DFT results

Formula, Case, Theory, Remark, Result
"p(2×1)-O/Mo(110) (0.5 ML, threefold hollow)", "C atom (bonded to 3 H and C; one of 2 alike) of intact adsorbed AlMe2(OiPr), θ = 0.89 nm⁻²", r²SCAN ΔSCF on r²SCAN+rVV10 geometries, "its lab check passed, but had no case like this; at best metastable, as a reacted form is lower", "C 1s core-level binding energy (CLBE, Fermi-level reference, aligned to one measured peak) 284.48 eV"
AsN⁺ → N⁺ + As (gas phase), parent molecule: arsenic mononitride, ωB97M-V//ωB97X-D3(BJ), not checked against measurements, dissociation energy at 0 K 8.04 eV
the reactant complex of the gas-phase protolysis Cu(iPr-amd) + CH3OH → Cu(CH3O) + HiPr-amd, "singlet; HiPr-amd: N,N'-diisopropylacetamidine, iPr-amd: N,N'-diisopropylacetamidinate", ωB97M-V//ωB97X-D3(BJ), not checked against measurements, enthalpy relative to the separated reactants at 298 K -86.9 kJ mol⁻¹
gadolinium- and titanium-doped Pca2_1 ZrO2 with the two dopants on 6.25% and 3.12% of the cation sites respectively and 1.56% of the O sites vacant for charge compensation, "fully relaxed, one Zr29Gd2TiO63 special quasirandom structure (SQS), single-domain, x_1 along the long axis and x_3 along P, with P referenced to fluorite", DFT-LDA, not checked against measurements, e33 -1.46 C/m²; e31 -0.64 C/m²; e32 -1.45 C/m²; e15 -0.05 C/m²; e24 0.86 C/m²